Simulation summary

Task: estimate the r2SCAN meta-GGA result for the (10-1) surface of Ta14W6AsS39 (Pm) (slab: large).
Answer: adsorption energy of H by r2SCAN -0.99 eV

Q: What does r2SCAN meta-GGA give for CuTiTaO$_5$ (#12)?
A: The density is 5.38 g/cm³, the energy above competing phases is 41 meV/atom and the cohesive energy is 6.47 eV/atom.

Q: What does r2SCAN meta-GGA give for LiAlSn$_2$F$_{12}$ (#148)?
A: The volume is 12.2 Å³ per atom.

Task: estimate the r²SCANh result for Li$_{11}$AgZr$_4$Nb$_4$Te$_8$O$_{48}$ (#1).
Answer: net moment 0.00 μB per atom